Simulation summary

A surface Si atom (bonded to 2 Si and Ge, and to C of the adsorbate; 0.7 Å below the adsorbate-free surface's top heavy atom) beside reacted Mo(CO)6 (split into C5MoO5 (on Ge and Si) and CO (on Si)) on Si₀.₅Ge₀.₅(100)-p(2×2) (clean, asymmetric-dimer model) (surface coverage 0.82 nm⁻²) was studied in r2SCAN+rVV10 (remark: one random arrangement of the alloy; other products may be lower), where its bond length Si-Si equals 2.38 Å, its bond length Si-Ge equals 2.54 Å and its bond length Si-C (to the adsorbate) equals 1.84 Å.